Computed values

We ran PET-OMat-S (machine-learned potential) on mercury incorporated on the zinc sublattice in tetragonal intermetallic VNi2Zn (space group P4/mmm) (substitution level 1/8) and found that its substitutional energy is 1.4 eV.

We ran TM on trigonal intermetallic NiCo2Pt (space group P3m1) and found that its total magnetic moment per atom is 1.1 μ_B/atom.

When trigonal hafnium zirconium oxide (HfZrO) (space group P3m1) is calculated with DFT (PBEsol), the density of states within about 0.4 eV of the Fermi energy is 0.331 states/eV per atom, the G_Hill is 100.3 GPa, the VRH-averaged elastic modulus E is 254.3 GPa, the elastic tensor component C11 is 321.1 GPa, the elastic tensor component C12 is 97.99 GPa and the elastic tensor component C13 is 122.6 GPa.

When a two-dimensional (2D) nanosheet of Ti2SiAsTe2 is calculated with r2SCAN meta-GGA, the cell parameter a is 3.601 Å and the z_max − z_min of the atomic positions is 6.584 Å.

We ran HSE06 hybrid DFT on the (100) surface of KBiO2 (space group C2/c) (15.9 Å film) and found that its E_vac − E_CBM is 2.9 eV.

We ran r2SCAN+D4 on a two-dimensional (2D) nanosheet of monoclinic Sb6SSe3Te5 (space group Cm) (thickness of 2 layers) (remark: doubtful) and found that its E_vac − E_CBM is 4.4 eV.

When oxygen incorporated on the carbon sublattice (site 1 of 2) in Nb4AlC3 MAX phase (doped with 4.17% oxygen) is calculated with HSE06 hybrid DFT, the density of states within about 0.4 eV of the Fermi energy is 0.271 states/eV per atom.

We ran DFT (PBEsol) on Y4Zn3Sn (space group R-3m) and found that its E_form is -0.5 eV atom⁻¹.

We ran DFT (PBEsol) on a two-dimensional (2D) nanosheet of SnGe5S6 and found that its E_mix (reference: GeS and SnS sheets of the same type) is 4.715 meV atom⁻¹.

We ran r2SCAN meta-GGA on a substitutional beryllium dopant in hexagonal-diamond germanium (doped with 6.25% beryllium) and found that its cell parameter a is 3.933 Å, its unit cell dimension c is 6.587 Å, its average distance from the impurity site to the 4 nearest atoms is 2.272 Å and its volume change per atom is -3.092 %.

We ran HSE06 hybrid DFT on MgAcReO6 (space group P312) and found that its calculated bandgap is 3.2 eV.

When a neutral manganese vacancy in orthorhombic titanium manganese oxide (TiMnO4) (space group Cccm) (36-atom supercell) is calculated with r2SCAN meta-GGA, the total magnetic moment per cell is 11 μ_B and the maximum site-projected spin moment is 2.564 μ_B.

When monoclinic intermetallic Pd2InGa2 (space group Cm) is calculated with r2SCAN meta-GGA, the density of states within about 0.4 eV of the Fermi energy is 0.253 states/eV per atom and the ΔE_mix vs. P-3m1 Pd2In3 and P-3m1 Pd2Ga3 is 15.48 meV atom⁻¹.

We ran SevenNet-l3i5 (machine-learned potential) on titanium incorporated on the hafnium sublattice in tetragonal barium hafnium nitride (BaHfN2) (space group P4/nmm) (substitution level 1/8) and found that its substitutional energy is 0.4 eV.

When the orthorhombic chromium monoboride (100) surface (film thickness 4.3 Å) is calculated with HISS, the density of states within about 0.2 eV of the Fermi energy is 0.532 states/eV per atom.

We ran HSE06 hybrid DFT on the orthorhombic ordered LaP0.8As0.2 (010) surface (space group Immm) (film thickness 12.0 Å) and found that its ionization potential is 3.9 eV.